BLYP run on AlIr (#156), neutral point defect V_Ir (site 1 of 4), biaxially strained by -3% in the (0001) plane, supercell of 32 atoms, iridium-rich (remark: doubtful: it includes the strain energy of another functional's geometry) finished: defect formation energy = 0.23 eV
PET-OMat-S+D3(BJ) (machine-learned potential) run on LiCH3S3 (Pna21), neutral H vacancy (site 3 of 3), 64-atom cell, from the pure elements finished: defect formation energy = 1.14 eV
PBE run on Ga2H2Sr (#164), neutral point defect V_Ga, 30-atom supercell, referenced to the pure elements finished: defect formation energy = 2.11 eV
r2SCAN run on zinc blende GeSi (#216), neutral point defect Ge_Si, Ge-rich case, periodic cell with 32 atoms finished: defect formation energy = 0.02 eV
SCAN run on CdO2Zn (#115), neutral point defect Zn_i, 32-atom supercell, referenced to the pure elements (remark: doubtful: it includes the strain energy of another functional's geometry) finished: defect formation energy = 2.26 eV
r2SCAN run on In9La2Mg (#164), neutral point defect Mg_In (next to 8 In, 3 La and 1 Mg), 36-atom supercell, referenced to the pure elements finished: defect formation energy = 0.24 eV
PET-OMat-S (machine-learned potential) run on InAs (indium(III) arsenide) (#44), neutral point defect V_As, biaxially strained by +2.25% in the (110) plane, supercell of 32 atoms, arsenic-rich finished: defect formation energy = 2.09 eV
r2SCAN run on wurtzite aluminum nitride, neutral point defect O_i, Al-rich case, periodic cell with 36 atoms (remark: doubtful: it includes the strain energy of another functional's geometry) finished: defect formation energy = 1.33 eV
MACE-MPA-0 (machine-learned potential) run on Li2NbO6Ta (#146), neutral point defect V_Nb, 40-atom supercell, referenced to the pure elements finished: defect formation energy = 13.90 eV
PBE run on GeSi14Sn (#111), neutral point defect Cu_i, 32-atom supercell, referenced to the pure elements (remark: doubtful: it includes the strain energy of another functional's geometry) finished: defect formation energy = 1.41 eV
MACE-MPA-0+D3(BJ) (machine-learned potential) run on BP (boron phosphide), neutral point defect V_B in a sheet, P-rich case, periodic cell with 32 atoms finished: defect formation energy = 2.64 eV
r2SCAN run on Hf2O8TaZr (#38), neutral point defect Ta_i, 24-atom supercell, referenced to the pure elements (remark: doubtful: it includes the strain energy of another functional's geometry) finished: defect formation energy = 5.43 eV
rVV10 run on MoO6W (#6), neutral point defect V_O (site 1 of 6), 32-atom supercell, referenced to the pure elements finished: defect formation energy = 2.91 eV
MACE-MPA-0 (machine-learned potential) run on Si3Ge3N8 (Pm), neutral Si vacancy (site 1 of 3), 28-atom cell, from the pure elements finished: defect formation energy = 11.30 eV
r2SCAN run on Cu3N (Pm-3m), neutral F interstitial, 32-atom cell, Cu-rich finished: defect formation energy = -2.38 eV
MACE-MPA-0 (machine-learned potential) run on Si2SnGe (P-4m2), neutral Ge vacancy, 32-atom cell, from the pure elements finished: defect formation energy = 2.36 eV